Simulation summary

[r2SCAN meta-GGA] CaIrO3 in Pnma: theoretical density = 8.15 g/cm3, energy relative to competing phases = 39 meV atom⁻¹, cohesive energy of the solid = 5.41 eV/atom, electronic density of states at the Fermi level N(EF) = 0.32 per eV per atom
[r2SCAN meta-GGA] RhSc3C4 in #12: theoretical density = 5.12 g/cm3, energy relative to competing phases = -27 meV atom⁻¹, cohesive energy of the solid = 6.61 eV/atom, electronic density of states at the Fermi level N(EF) = 0.19 per eV per atom
[r2SCAN meta-GGA] Nb2Pt3 in I4/mmm: theoretical density = 15.99 g/cm3, energy relative to competing phases = 80 meV atom⁻¹, cohesive energy of the solid = 6.65 eV/atom, electronic density of states at the Fermi level N(EF) = 0.53 per eV per atom
[r²SCAN+rVV10] GaHg2LiS4 in #82: theoretical density = 5.64 g/cm3, energy relative to competing phases = 21 meV atom⁻¹, cohesive energy of the solid = 3.00 eV/atom
[r2SCAN meta-GGA] strontium gallium tantalate (Sr2GaTaO6) in #87: theoretical density = 7.05 g/cm3, energy relative to competing phases = -36 meV atom⁻¹, cohesive energy of the solid = 6.17 eV/atom
[r²SCAN+rVV10] CaSbO2Cl in P21/m: theoretical density = 4.07 g/cm3, energy relative to competing phases = -40 meV atom⁻¹, cohesive energy of the solid = 4.74 eV/atom
[r2SCAN meta-GGA] Th3P4-type Th3As4: theoretical density = 9.37 g/cm3, energy relative to competing phases = -115 meV atom⁻¹, cohesive energy of the solid = 5.74 eV/atom
[r²SCAN+U] MnFeSiO4 in Pnma: theoretical density = 4.23 g/cm3, energy relative to competing phases = -5 meV atom⁻¹; vs lab value: density 4.249 g/cm³ (olivine, 298 K, X-ray diffraction)
[r2SCAN meta-GGA] Pd4Fe in #87: theoretical density = 11.01 g/cm3, energy relative to competing phases = 26 meV atom⁻¹, cohesive energy of the solid = 4.34 eV/atom, electronic density of states at the Fermi level N(EF) = 0.82 per eV per atom
[r2SCAN meta-GGA] GaIrFe2 in #216: theoretical density = 11.97 g/cm3, energy relative to competing phases = 22 meV atom⁻¹, cohesive energy of the solid = 5.08 eV/atom, electronic density of states at the Fermi level N(EF) = 0.63 per eV per atom
[r2SCAN meta-GGA] fluorite-type SrCl2 in Fm-3m: theoretical density = 3.08 g/cm3, energy relative to competing phases = -270 meV atom⁻¹, cohesive energy of the solid = 4.32 eV/atom; vs lab value: density 3.05 g/cm³ (288 to 298 K), cohesive energy 4.23 eV per atom (heats of formation)
[r2SCAN meta-GGA] α-molybdenum digermanide: theoretical density = 8.50 g/cm3, energy relative to competing phases = -75 meV atom⁻¹, cohesive energy of the solid = 4.61 eV/atom, electronic density of states at the Fermi level N(EF) = 0.10 per eV per atom; vs lab value: MoGe2 (β, MoSi2 type, I4/mmm): density 8.91 g/cm³ (calculated from X-ray cell)
[r2SCAN meta-GGA] Ba2SiTe4 in #11: theoretical density = 5.05 g/cm3, energy relative to competing phases = -4 meV atom⁻¹, cohesive energy of the solid = 3.83 eV/atom; vs lab value: density 5.2 g/cm³ (monoclinic, calculated from lattice parameters, X-ray)
[r2SCAN meta-GGA] tantalum diantimonide (TaSb2) in #12: theoretical density = 10.33 g/cm3, energy relative to competing phases = -55 meV atom⁻¹, cohesive energy of the solid = 4.53 eV/atom, electronic density of states at the Fermi level N(EF) = 0.11 per eV per atom
[r2SCAN meta-GGA] VZr2N3 in #71: theoretical density = 6.73 g/cm3, energy relative to competing phases = 59 meV atom⁻¹, cohesive energy of the solid = 6.76 eV/atom, electronic density of states at the Fermi level N(EF) = 0.19 per eV per atom
[r²SCAN+rVV10] InBa3As3 in #62: theoretical density = 5.35 g/cm3, energy relative to competing phases = -36 meV atom⁻¹, cohesive energy of the solid = 3.87 eV/atom
[r2SCAN meta-GGA] Ta2Mo3 in I4/mmm: theoretical density = 13.13 g/cm3, energy relative to competing phases = -4 meV atom⁻¹, cohesive energy of the solid = 6.76 eV/atom, electronic density of states at the Fermi level N(EF) = 0.55 per eV per atom
[r2SCAN meta-GGA] Sc2FeSi2 in C2/m: theoretical density = 4.07 g/cm3, energy relative to competing phases = -6 meV atom⁻¹, electronic density of states at the Fermi level N(EF) = 0.39 per eV per atom
[r2SCAN meta-GGA] CuMnZr4 in #97: theoretical density = 6.81 g/cm3, energy relative to competing phases = 55 meV atom⁻¹, cohesive energy of the solid = 5.03 eV/atom, electronic density of states at the Fermi level N(EF) = 1.13 per eV per atom
[r2SCAN meta-GGA] Ca5GeSi2 in #140: theoretical density = 2.53 g/cm3, energy relative to competing phases = -4 meV atom⁻¹, cohesive energy of the solid = 3.59 eV/atom, electronic density of states at the Fermi level N(EF) = 0.24 per eV per atom
[r²SCAN+rVV10] GaCuGeS4 in #82: theoretical density = 4.01 g/cm3, energy relative to competing phases = -6 meV atom⁻¹, cohesive energy of the solid = 3.95 eV/atom; vs lab value: GaCuGeS4 (tetragonal): density 3.88 g/cm³ (calculated from lattice parameters, X-ray)
[r2SCAN meta-GGA] Ti2SiN in #194: theoretical density = 4.68 g/cm3, energy relative to competing phases = 59 meV atom⁻¹, cohesive energy of the solid = 6.02 eV/atom, electronic density of states at the Fermi level N(EF) = 0.32 per eV per atom
[r2SCAN meta-GGA] Ca3SiBr2 in #71: theoretical density = 2.94 g/cm3, energy relative to competing phases = 24 meV atom⁻¹, cohesive energy of the solid = 3.67 eV/atom
[r²SCAN+rVV10] In2Ti5Sb in #69: theoretical density = 6.51 g/cm3, energy relative to competing phases = 18 meV atom⁻¹, cohesive energy of the solid = 4.44 eV/atom, electronic density of states at the Fermi level N(EF) = 0.51 per eV per atom
[r2SCAN meta-GGA] Heusler FeCo2Si: theoretical density = 7.63 g/cm3, energy relative to competing phases = -54 meV atom⁻¹, cohesive energy of the solid = 5.11 eV/atom, electronic density of states at the Fermi level N(EF) = 0.17 per eV per atom
[r²SCAN+rVV10] KTe3O6F in R-3: theoretical density = 5.07 g/cm3, energy relative to competing phases = -8 meV atom⁻¹, cohesive energy of the solid = 3.87 eV/atom
[r2SCAN meta-GGA] Pt4LaB in #191: theoretical density = 15.39 g/cm3, energy relative to competing phases = 3 meV atom⁻¹, cohesive energy of the solid = 6.36 eV/atom, electronic density of states at the Fermi level N(EF) = 0.28 per eV per atom
[r2SCAN meta-GGA] Al8Fe4Sc in #139: theoretical density = 4.36 g/cm3, energy relative to competing phases = -32 meV atom⁻¹, cohesive energy of the solid = 4.33 eV/atom, electronic density of states at the Fermi level N(EF) = 0.45 per eV per atom
[r²SCAN+rVV10] SnAlAgTe4 in #82: theoretical density = 5.50 g/cm3, energy relative to competing phases = 8 meV atom⁻¹, cohesive energy of the solid = 3.22 eV/atom
[r2SCAN meta-GGA] Ti5NiSb3 in P63/mcm: theoretical density = 7.06 g/cm3, energy relative to competing phases = 4 meV atom⁻¹, cohesive energy of the solid = 4.54 eV/atom, electronic density of states at the Fermi level N(EF) = 0.65 per eV per atom
[r²SCAN+rVV10] elpasolite cesium sodium yttrium fluoride: theoretical density = 4.55 g/cm3, energy relative to competing phases = -28 meV atom⁻¹, cohesive energy of the solid = 4.89 eV/atom
[r2SCAN meta-GGA] CoMnP2 in #26: theoretical density = 6.25 g/cm3, energy relative to competing phases = 55 meV atom⁻¹, cohesive energy of the solid = 4.21 eV/atom, electronic density of states at the Fermi level N(EF) = 0.41 per eV per atom